Computed values

rhombohedral ordered Mg0.2Zn0.8S (No. 160)
functional: SevenNet-0 (machine-learned potential)
remark: without LO-TO splitting
top zone-centre optical mode: 339 cm^-1